compound, symmetry, theory, result
YAgF4, P3, r2SCAN, volume 12.9 Å3/atom
orthorhombic RuTiCuO6, "Cmmm, no. 65", r2SCAN, modulus of rigidity (G) 90 GPa; tensile modulus 237 GPa